crystal; case; theory; remark; adsorption energy (negative if bound) [eV]
Hf(NMe2)4 adsorbed on amorphous HfO2 with 6.7 F per nm²; non-dissociative adsorption, θ = 0.84 nm⁻²; RPBE-D3//r2SCAN+rVV10; "not checked against measurements; one small patch, and a learned potential made the glass; the surface is metastable, as it has a lower form"; -2.30